Simulation summary

compound; space group; theory; magnetic moment per atom [Bohr magnetons per atom]
Na2Mg5Ga3; I4/mmm, No. 139; r²SCAN; 0.0